| Crystal | Space group | Case | Theory | Average lattice thermal conductivity at 300 K (r2SCAN) [W/m-K] | Lattice thermal conductivity along the least conductive direction at 300 K (BTE, r2SCAN) [W/m-K] | Anisotropy factor κ_lat(max)/κ_lat(min) at T = 300 K from the BTE with the r2SCAN meta-GGA | r2SCAN BTE mode-averaged phonon linewidth normalized by frequency at 300 K [%] | off-diagonal fraction κOD/κL at 300 K (BTE, r2SCAN) [%] |
|---|---|---|---|---|---|---|---|---|
| CuCd2BS4 | #82 | temperature: 300 | Boltzmann equation in r2SCAN | 3.9 | 2.99 | 1.45 | 2.20 | 3.00 |
| ZnAlON | P3m1 | temperature: 300 | Boltzmann equation in r2SCAN | 56.1 | 44.72 | 1.38 | 0.55 | 0.12 |
| ordered Mg0.25Cd0.25Zn0.5Te | #82 | temperature: 300 | Boltzmann equation in r2SCAN | 7.01 | 6.70 | 1.07 | 1.09 | 1.01 |